First-principles data

Crystal; Symmetry; Functional; Energy of mixing from ZrGeO4 and ZrSiO4 in the I41/a structure [meV/atom]
Zr₂SiGeO₈; I4̄; rigid-ion Morse (force field); 4.209